Computed values

Q: What does revPBE+D3 give for Zn2SSe in P-4m2 (+2.4% biaxial strain in the (110) plane)?
A: The lowest optical phonon at the zone centre (negative if imaginary) is 35.97 cm⁻¹.